Computed values

Crystal  Space group  Case  Method  Remark  Result
Sc4Ir7Si6  Im-3m  r2SCAN structure  LAK  -  ρλ at constant λ 24.2 ×10⁻¹⁶ Ω m²
B2 ScAl  Pm-3m  -  r²SCAN+SOC  not checked against measurements  ρλ at constant λ 19.6 ×10⁻¹⁶ Ω m²
Ti2Pd3  Cmcm  r2SCAN structure, axes c < b < a  PBEsol  -  ρ₀λ product along a (constant mean free path approximation) 20.8 ×10⁻¹⁶ Ω m²; ρ₀λ product along b (constant mean free path approximation) 16.0 ×10⁻¹⁶ Ω m²; c-axis ρ₀λ figure of merit in the constant-mean-free-path approximation 13.9 ×10⁻¹⁶ Ω m²; product of bulk resistivity and electron mean free path ρ_0λ (constant λ, conductivity averaged over directions) 16.4 ×10⁻¹⁶ Ω m²
ε-AuSn2  -  r2SCAN structure, axes a < b < c  HSE06  -  ρ₀λ product along a (constant mean free path approximation) 23.3 ×10⁻¹⁶ Ω m²; ρ₀λ product along b (constant mean free path approximation) 24.3 ×10⁻¹⁶ Ω m²; c-axis ρ₀λ figure of merit in the constant-mean-free-path approximation 35.7 ×10⁻¹⁶ Ω m²; product of bulk resistivity and electron mean free path ρ_0λ (constant λ, conductivity averaged over directions) 26.8 ×10⁻¹⁶ Ω m²